Computed values

With PBE, we obtain for WMoO₆ in P4/mmm a volume of 14.1 Å³/atom.